DFT results

Compound; Space group; Method; Result
InYSr; I4/mmm; r2SCAN; "mean Bader basin volume (Sr) 25.6 Å³; mean Bader basin volume (Y) 25.7 Å³; mean Bader basin volume (In) 56.2 Å³"
Ir2CrMo; P4/mmm; r2SCAN; "mean Bader basin volume (Mo) 12.3 Å³; mean Bader basin volume (Cr) 9.8 Å³; mean Bader basin volume (Ir) 17.4 Å³"
CeCmZr2O7; Imma; r2SCAN+U; "mean Bader basin volume (Ce) 17.5 Å³; mean Bader basin volume (Cm) 17.2 Å³; mean Bader basin volume (Zr) 10.1 Å³; mean Bader basin volume (O) 14.1 Å³"
Co3Y; R-3m; r2SCAN; "mean Bader basin volume (Y) 14.5 Å³; mean Bader basin volume (Co) 14.7 Å³"